First-principles data

We ran r²SCAN+rVV10 on C2H5N9Te (#14) and found that its C 2p PDOS per atom integrated over occupied states is 3.2, its C 2p-band center vs. VBM (occupied states) is -4.43 eV, its H 1s PDOS per atom integrated over occupied states is 0.7, its H 1s-band center vs. VBM (occupied states) is -5.01 eV, its N 2p PDOS per atom integrated over occupied states is 3.1 and its N 2p-band center vs. VBM (occupied states) is -4.75 eV.
When GdAmV2O8 (I-4m2) is calculated with DFT (r2SCAN), the Am 5f PDOS per atom integrated over occupied states is 6.1, the Am 5f-band center vs. VBM (occupied states) is -0.59 eV, the V 3d PDOS per atom integrated over occupied states is 2.9, the V 3d-band center vs. VBM (occupied states) is -5.05 eV, the O 2p PDOS per atom integrated over occupied states is 4.8 and the O 2p-band center vs. VBM (occupied states) is -4.04 eV.
We ran DFT (r2SCAN) on Cu7Cd4As (copper cadmium arsenide) (#58) and found that its As 4p PDOS per atom integrated over occupied states is 4.4 and its occupied As 4p band centre relative to EF is -4.34 eV.
When SnAs2Po4 (#166) is calculated with r²SCAN+rVV10, the As 4s PDOS per atom integrated over occupied states is 1.9, the occupied As 4s band centre relative to EF is -10.83 eV, the As 4p PDOS per atom integrated over occupied states is 3.2, the occupied As 4p band centre relative to EF is -3.78 eV, the Sn 5s PDOS per atom integrated over occupied states is 1.8 and the occupied Sn 5s band centre relative to EF is -6.65 eV.